* Zr5Te4 (I4/m, No. 87), Au_Zr center (12-fold site), substituted fraction x = 1/15: r²SCAN+SOC electronic density of states near the Fermi level (within about 0.4 eV) 0.548 states/eV per atom
* Ru7Rh2Ni (P3m1), Pt substituting for Rh (next to 6 Rh and 6 Ru), 25% Pt: PBEsol electronic density of states near the Fermi level (within about 0.4 eV) 1.031 states/eV per atom
* Mn2Fe5Ni7 (P4/mmm), Co substituting for Ni (site 1 of 4), 14.3% Co: PBEsol electronic density of states near the Fermi level (within about 0.4 eV) 1.054 states/eV per atom, spin polarisation in the vicinity of the Fermi level 3.25 %, M_tot per cell 17.83 μB, maximum atom-resolved spin moment 2.550 μB
* Hf2Si (I4/mcm), Nb substituting for Hf, 1 in 16: r²SCAN electronic density of states near the Fermi level (within about 0.4 eV) 0.388 states/eV per atom